Computed values

otherwise clean Si(001)-(2×1) surface, reaction H* + H* → H2(g) (recombinative desorption) at facing atoms of two dimer rows (Si-H and Ge-H), surface supercell of 2.36 nm² by r2SCAN+rVV10 (remark: a bare dimer is flat rather than buckled in some state) => R(H-H) in the transition-state geometry, new bond 0.99 Å, d(Si–H) at the TS (bond cleaved) 1.94 Å, d(Ge–H) at the TS (bond cleaved) 2.00 Å, lower limit of the transition-state imaginary frequency 574 cm⁻¹